As2Se3 in C2/m, Ta substituting for As (6-fold site), 1 in 12 by r2SCAN+D3(BJ) => lattice parameter along the a axis 13.57 angstrom, lattice parameter b 3.824 angstrom, cell parameter along the c axis 9.444 angstrom, average bond length at the dopant site (6 nearest neighbors) 2.593 angstrom, volume change per atom 1.288 %
Ti₂MoSb in #123 by PET-OMat-S (machine-learned potential) => G_Hill 50.12 GPa, isotropic Young's modulus in the Voigt–Reuss–Hill (VRH) scheme 134.3 GPa, second-order elastic constant C11 203.3 GPa, second-order elastic constant C12 106.3 GPa, second-order elastic constant C13 98.93 GPa, second-order elastic constant C33 247.0 GPa
InGaSe₂ in #51, Tl_In, on 1 of 8 sublattice sites by GW (G0W0 from r2SCAN) => calculated max. energy gap near E_F 1.566 eV, calculated ε(lowest unoccupied) − ε(highest occupied) 1.566 eV
Sn3Ge3Si2 in Pm, P substituting for Sn (next to 2 Ge, 1 Si and 1 Sn), 1 in 12 by HSE06 => density of states within about 0.4 eV of the Fermi energy 0.149 states/eV per atom
La₂IrPd in #225, Ni_Ir, on 1 of 8 sublattice sites by r²SCAN => lattice parameter along the a axis 7.238 angstrom, average bond length at the dopant site (8 nearest neighbors) 3.155 angstrom, volume change per atom 0.040 %
Ba3CoC4 in P-1 by HSE06 => calculated band gap E_g 0.0 eV
Li₂CuAgO₄ in #25 by SevenNet-l3i5 (machine-learned potential) => maximum phonon frequency at Γ (simulation cell) 588.1 1/cm
Al2CO in I-42d, (110) surface, 6.2 Å film by HSE06 => VBM depth below vacuum 5.8 eV